First-principles data

DFT-r2SCAN gives a freestanding 3 nm (111) film of cubic molybdenum (space group Im-3m, No. 229) (33 atomic layers) a Fermi-level DOS per atom of 0.654 states/(eV atom).

DFT-r2SCAN gives a free-standing 0.99 nm diameter [111] nanowire of Au (space group Fm-3m) (31 atoms per repeat) a Fermi-level DOS per atom of 0.389 states/(eV atom).

LDA on PBEsol geometries predicts that randomly placed Cu vacancies in CuAl (space group C2/m) (3.0 per 100 lattice sites, or 6% of the Cu sites) has a Fermi-level DOS per atom of 0.22 states/(eV atom).

PBEsol + non-self-consistent spin-orbit coupling on rescaled r2SCAN geometries gives a freestanding 0.82 nm (110) film of cubic ruthenium monosilicide (space group Pm-3m, No. 221) (4 atomic layers) a Fermi-level DOS per atom of 0.377 states/(eV atom).